DFT results

Rb3CrF6 (No. 225) by r2SCAN+U => me* 4.90 mₑ
Cu2CdSiSe3S (No. 8) by HSE06 => theoretical lowest direct bandgap 1.68 eV, theoretical E_gap with SO coupling 1.65 eV
CrSbBr6 (No. 5) by r2SCAN+U+rVV10 => modulus of the antimony nuclear quadrupole coupling e²Qq/h 14.2 MHz, highest nuclear quadrupole resonance frequency of antimony 4.10 MHz
PbNp2O8 (C2/m) by r2SCAN shifted to the HSE06 gap => theoretical onset–gap separation (E_onset − E_gap) 0.24 eV, direct absorption edge (α = 10 μm⁻¹) 2.79 eV, absorption coefficient at 589 nm from direct transitions 0.00 per μm, η_max of an ideal 0.5 μm thick solar cell (direct transitions only) 14.1 %
Hf2TiNi2Pd2As4 (No. 6) by r2SCAN => mean Bader effective charge QB of Hf 1.71 e, mean Bader effective charge QB of Ti 1.45 e, mean Bader effective charge QB of Ni -0.12 e, mean Bader effective charge QB of Pd -0.63 e, mean Bader effective charge QB of As -0.84 e
CsCdNpS3 (No. 63) by r2SCAN+rVV10 => theoretical bandgap energy 1.29 eV
CaAg2In2 (C2/m) by r2SCAN => shear modulus 15.0 GPa, Young's modulus 41.1 GPa, Poisson ratio (ν) 0.37, calculated density 6.62 g/cc, bulk modulus under hydrostatic loading 49.6 GPa, Ranganathan–Ostoja-Starzewski anisotropy index 2.9
Ba2Ag4Ga3Ge (P-4m2) by r2SCAN => Ba 5d projected DOS at the Fermi level (states/eV per Ba atom) 0.71, Ag 4d projected DOS at the Fermi level (states/eV per Ag atom) 0.084, Ga 4s projected DOS at the Fermi level (states/eV per Ga atom) 0.061, Ga 4p projected DOS at the Fermi level (states/eV per Ga atom) 0.96, Ge 4s projected DOS at the Fermi level (states/eV per Ge atom) 0.037, Ge 4p projected DOS at the Fermi level (states/eV per Ge atom) 0.58
InNbO4 (Cmmm) by r2SCAN + spin-orbit coupling => spin splitting ΔEVB 0.00 meV, valence-band spin-splitting constant 0.00 eV Å, spin splitting ΔCB 0.00 meV, conduction band spin splitting parameter αc 0.00 eV Å
Cs2TiI2Cl4 (I4/mmm) by r2SCAN+rVV10 => electric field gradient Vzz at Cl 7.17 ×10²¹ V/m², electric field gradient asymmetry η at the chlorine nucleus 0.05, modulus of the chlorine nuclear quadrupole coupling e²Qq/h 14.2 MHz, highest nuclear quadrupole resonance frequency of chlorine 7.08 MHz
Ca2Pt4AgGe3 (P-4m2) by r2SCAN => electron occupation of the 5d subshell per platinum atom 9.1, occupied Pt 5d band centre relative to EF -3.71 eV, electron occupation of the 4d subshell per silver atom 9.8, occupied Ag 4d band centre relative to EF -4.99 eV, electron occupation of the 4s subshell per germanium atom 1.6, occupied Ge 4s band centre relative to EF -9.24 eV
Mg4In5Bi2 (No. 2) by r2SCAN => electron occupation of the 5s subshell per indium atom 1.4, occupied In 5s band centre relative to EF -5.17 eV, electron occupation of the 5p subshell per indium atom 2.3, occupied In 5p band centre relative to EF -3.12 eV, electron occupation of the 6s subshell per bismuth atom 1.9, occupied Bi 6s band centre relative to EF -10.86 eV
K4Al3Si3O12 (No. 218) by r2SCAN => bulk modulus K 54 GPa
Sr8CuAu2 (No. 12) by r2SCAN => formation energy per atom -0.29 eV/atom
Zn3Al2 (No. 11) by r2SCAN => shortest Zn–Zn bond length 2.73 Å, first-neighbor distance r(Zn–Al) 2.74 Å
Au2InAl (No. 11) by r2SCAN => Au 5d projected DOS at the Fermi level (states/eV per Au atom) 0.060, In 5s projected DOS at the Fermi level (states/eV per In atom) 0.099, In 5p projected DOS at the Fermi level (states/eV per In atom) 0.27, Al 3p projected DOS at the Fermi level (states/eV per Al atom) 0.27